Simulation summary

- substrate-free HfO2 film with a thickness of 6 cation layers, cut parallel to the (010) plane of the polar Pca21 crystal, polar c direction, ε∥ = -1.5% (biaxial), both faces bare: HSE06 on r2SCAN+rVV10 geometries (remark: not checked against measurements) surface energy per unit area (mean of both faces, relative to the equally strained crystal) 1.97 J/m2, energy with respect to strain-free monoclinic bulk (P21/c) 617.9 meV per cation, excess energy of the equally strained parent bulk over the zero-strain bulk monoclinic polymorph (P21/c) 96.0 meV per cation, magnitude of the vacuum-level offset between the two faces 0.00 eV
- Mo5Si3(101) slab (space group I4/mcm), outer planes as cut: Mo/MoSi/Mo/Si at depths of 0.0/0.1/0.2/0.5 Å, axes: 9.7 × 9.7 × 4.9 Å: rev-vdW-DF2 (remark: not checked against measurements) surface energy per unit area (at mid-range chemical potentials) 3.08 J/m2, surface energy per unit area (Si-poor limit) 3.07 J/m2, surface energy per unit area (Si-rich limit) 3.09 J/m2
- 4-cation-layer rutile (P42/mnm) SnO2(110) slab in vacuum, under +2% biaxial strain, clean surfaces: one-shot HSE06 on r2SCAN+rVV10 orbitals and geometries (remark: not checked against measurements) surface energy per unit area (mean of both faces, relative to the equally strained crystal) 1.21 J/m2, energy relative to the bulk rutile (P42/mnm) phase without strain 480.6 meV per cation, energy of the equally strained crystal that it was cut from relative to the bulk rutile (P42/mnm) phase without strain 57.1 meV per cation
- Rh2Si (space group Pnma), (102) surface, outer planes as cut: Si/Si2/Si/Rh at depths of 0.0/0.2/0.4/0.6 Å, axes: 5.5 × 3.9 × 7.4 Å: r2SCAN+rVV10//rev-vdW-DF2 (remark: not checked against measurements) surface energy per unit area (at mid-range chemical potentials) 2.45 J/m2
- (001)-cut slab of θ-Al2O3 (C2/m) with 6 cationic layers and vacuum on both sides, indexed on a 11.8 × 2.9 × 5.6 Å cell, 2×1 cell, with 2 × (O replaced by NH) on each face per 34 Å² cell: r2SCAN+rVV10 (remark: not checked against measurements) surface energy per unit area (mean of both faces, relative to the crystal and free NH3 and H2O at 0 K) 2.93 J/m2, energy relative to the bulk α (corundum, R-3c) phase and free NH3 and H2O at 0 K 597.7 meV per cation, energy of the crystal that it was cut from relative to the bulk α (corundum, R-3c) phase 76.9 meV per cation, E_sub per O replaced by NH (referenced to the clean slab, NH3 consumed, H2O formed, negative if favored) 0.215 eV
- substrate-free ZrO2 film with a thickness of 4 cation layers, cut parallel to the (100) plane of the polar Pca21 crystal, in-plane variable-cell relaxation, area A taken as cut, bare surfaces, polar axis ∥ [001]: LDA on r2SCAN+rVV10 geometries (remark: not checked against measurements) surface energy per unit area (mean of both faces) 1.98 J/m2, ΔE_tot w.r.t. the bulk P21/c phase 836.1 meV per cation, ΔE_bulk of the parent phase relative to the m-phase (P21/c) 40.1 meV per cation, magnitude of the vacuum-level offset between the two faces 0.35 eV
- CoSi2(223) slab, fluorite-type, no reconstruction, stepped surface with (111) terraces ending in a full Si-Co-Si layer, edge termination ranked third in stability by PBEsol at the midpoint of the chemical potential range, minimum coordination number 4 (on Co), Si-deficient by 1 atom per period with respect to the crystal and its terraces: DFT (PBEsol) (remark: not checked against measurements) surface energy per unit area (chemical potentials midway between the pure elements' limits) 2.14 J/m2
- a free-standing (10-10) film of 6 cation layers cut from wurtzite (P63mc) ZnO, 2×1 cell, with 1 × (O added as a peroxide) on each face per 34 Å² cell: PBEsol on r2SCAN+rVV10 geometries (remark: not checked against measurements) surface energy per unit area (mean of both faces, relative to the crystal and free O2 at 0 K) 1.44 J/m2, total energy minus the energies of bulk wurtzite (B4, P63mc) and isolated O2 at 0 K 251.6 meV per cation, ΔE per O added as peroxide (from bare film + O2, ΔE < 0 favourable) 0.923 eV, magnitude of the vacuum-level offset between the two faces 0.00 eV
- Cu (space group Fm-3m), (401) surface, unreconstructed, vicinal to (100): RPBE on rescaled PBEsol geometries (remark: not checked against measurements) surface energy per unit area 1.32 J/m2; vs experiment: Cu (Fm-3m): mean surface energy 1.7 J/m² (approximate, solid-vapour)
- a free-standing (110) film of 3 cation layers cut from monoclinic (P21/c) Hf0.5Zr0.5O2, Hf and Zr in alternate planes, bare: r2SCAN on r2SCAN+rVV10 geometries (remark: not checked against measurements; it may have no barrier to the lower form; only metastable) surface energy per unit area (mean of both faces) 1.91 J/m2, ΔE_tot w.r.t. the bulk P21/c phase 1517.9 meV per cation, magnitude of the vacuum-level offset between the two faces 0.04 eV
- NiAl (space group Pm-3m), (320) surface, unreconstructed, vicinal to (110), lowest-energy edge termination in PBEsol at midway chemical potentials, whose least coordinated atom is Al with 8 neighbours, with 0.5 more Al atoms per period than the crystal and its terraces would have: r2SCAN+rVV10 on rescaled PBEsol geometries (remark: not checked against measurements) surface energy per unit area (chemical potentials midway between the pure elements' limits) 2.14 J/m2
- ScSi (space group Cmcm), (021) surface, outer planes as cut: Sc/Sc/Si/Si at depths of 0.0/0.2/1.3/1.8 Å, axes: 4.0 × 9.9 × 3.7 Å: optB88-vdW//rev-vdW-DF2 (remark: not checked against measurements) surface energy per unit area (at mid-range chemical potentials) 1.98 J/m2
- freestanding GaN thin film with (10-10) orientation and 8 cation layers derived from the wurtzite structure (P63mc), adsorbate-free: PBEsol on r2SCAN+rVV10 geometries (remark: not checked against measurements) surface energy per unit area (mean of both faces) 1.77 J/m2, energy relative to bulk wurtzite (P63mc) 228.3 meV per cation, magnitude of the vacuum-level offset between the two faces 0.00 eV
- freestanding (100)-oriented brookite (Pbca) TiO2 film 6 cation layers thick, Miller indices referred to a 9.2 × 5.4 × 5.1 Å cell, 1 HCl adsorbed per 28 Å² surface cell on each side: HSE06 on r2SCAN+rVV10 geometries (remark: not checked against measurements) surface energy per unit area (mean of both faces, relative to the crystal and free HCl at 0 K) 0.37 J/m2, E_ads per HCl on the clean slab (negative if exothermic) -1.075 eV
- MoSi2, (3 2 -1) surface plane, C11b structure, unreconstructed, vicinal to (110), second lowest-energy edge termination in PBEsol at midway chemical potentials, whose least coordinated atom is Si with 5 neighbours, with 1 more Si atom per period than the crystal and its terraces would have: LDA on rescaled PBEsol geometries (remark: not checked against measurements) surface energy per unit area (chemical potentials midway between the pure elements' limits) 2.72 J/m2
- Mo(501) slab (space group Im-3m), unreconstructed (100) vicinal: RPBE on rescaled PBEsol geometries (remark: not checked against measurements) surface energy per unit area 2.99 J/m2; vs experiment: Mo (Im-3m): mean surface energy 1.96 J/m² (solid-vapor, at the melting point)
- CoSi (space group P213), (201) surface, outer planes as cut: Si/Si/Co/Co at depths of 0.0/0.3/0.4/0.6 Å: optB88-vdW//rev-vdW-DF2 (remark: not checked against measurements) surface energy per unit area 2.56 J/m2
- Mo3Si(111) slab (space group Pm-3n), outer planes as cut: Mo3/Si/Mo3/Si at depths of 0.0/0.7/1.4/2.1 Å: r2SCAN+rVV10//rev-vdW-DF2 (remark: not checked against measurements) surface energy per unit area (at mid-range chemical potentials) 3.65 J/m2
- Al3Sc (space group Pm-3m), (100) surface, outer planes as cut: Al2/AlSc/Al2/AlSc at depths of 0.0/2.0/4.1/6.1 Å: rev-vdW-DF2 (remark: not checked against measurements) surface energy per unit area (at mid-range chemical potentials) 1.48 J/m2, surface energy per unit area (Al-poor limit) 1.69 J/m2, surface energy per unit area (Al-rich limit) 1.28 J/m2
- RhSi(011) slab (space group Pnma), outer planes as cut: Rh2/Rh2/Si2/Si2 at depths of 0.0/0.3/1.0/2.1 Å, axes: 5.6 × 3.1 × 6.4 Å: rev-vdW-DF2 (remark: not checked against measurements) surface energy per unit area (at mid-range chemical potentials) 2.89 J/m2, surface energy per unit area (Si-poor limit) 2.48 J/m2, surface energy per unit area (Si-rich limit) 3.29 J/m2
- freestanding AlN thin film with (11-20) orientation and 5 cation layers derived from the wurtzite structure (P63mc), adsorbate-free: HSE06 on r2SCAN+rVV10 geometries (remark: not checked against measurements) surface energy per unit area (mean of both faces) 2.45 J/m2, energy relative to bulk wurtzite (P63mc) 817.3 meV per cation, magnitude of the vacuum-level offset between the two faces 0.00 eV
- ZrSi2(021) slab (space group Cmcm), outer planes as cut: Si/Si/Zr/Zr at depths of 0.0/0.4/1.0/1.3 Å, axes: 3.7 × 14.8 × 3.7 Å: r2SCAN+rVV10//rev-vdW-DF2 (remark: not checked against measurements) surface energy per unit area 1.68 J/m2
- TiN(100) slab (space group Fm-3m), non-reconstructed: LDA on rescaled PBEsol geometries (remark: not checked against measurements) surface energy per unit area 1.71 J/m2
- Pd2Si(20-21) slab (space group P-62m), outer planes as cut: Si/Pd/Pd/Pd at depths of 0.0/0.1/0.7/1.4 Å: rev-vdW-DF2 (remark: not checked against measurements; the surface reconstructs far from this termination) surface energy per unit area (at mid-range chemical potentials) 1.77 J/m2, surface energy per unit area (Si-poor limit) 1.82 J/m2, surface energy per unit area (Si-rich limit) 1.73 J/m2